{"formula": "titanium cobalt germanide Ti4Co7Ge6", "sg": "Im-3m, no. 229", "case": "Ta atom occupying a Ti lattice site (Ta_Ti), 1-in-8 replacement", "xc": "DFT-HSE06", "substitution energy [eV]": 1.15}
{"formula": "calcium indium germanide CaIn2Ge2", "sg": "P-3m1, no. 164", "case": "Na atom occupying a Ca lattice site (Na_Ca), 1-in-6 replacement", "xc": "DFT-r2SCAN", "substitution energy [eV]": 1.41}
{"formula": "cinnabar mercury(II) telluride", "case": "Pt atom occupying a Hg lattice site (Pt_Hg), 1-in-12 replacement", "xc": "r2SCAN+SOC", "remark": "doubtful: it includes the strain energy of another functional's geometry", "substitution energy [eV]": 0.70}
{"formula": "face-centered cubic palladium", "case": "W substitutional (W_Pd), 1-in-27 replacement", "xc": "rMS-RPBEl", "substitution energy [eV]": -1.40}
{"formula": "chalcopyrite zinc germanium diphosphide", "case": "Bi atom occupying a Ge lattice site (Bi_Ge), 1-in-16 replacement", "xc": "DFT-HSE06", "remark": "doubtful: it includes the strain energy of another functional's geometry", "substitution energy [eV]": 2.32}
{"formula": "Hf2ZrC2N", "sg": "P3m1, no. 156", "case": "Nb atom occupying a Hf lattice site (Nb_Hf) (next to 3 C and 3 N), 1-in-8 replacement", "xc": "DFT-PBEsol", "substitution energy [eV]": 1.16}
{"formula": "Sr3BiO6", "sg": "R-3", "case": "Fe substituting for Bi, 1 in 4", "xc": "vdW-DF-C09", "remark": "doubtful: it includes the strain energy of another functional's geometry", "substitution energy [eV]": -1.68}
{"formula": "intermetallic FeIr2Pt", "sg": "I-4m2, no. 119", "case": "Ru atom occupying a Fe lattice site (Ru_Fe), 1-in-8 replacement", "xc": "r2SCAN+rVV10", "remark": "doubtful: it includes the strain energy of another functional's geometry", "substitution energy [eV]": 0.65}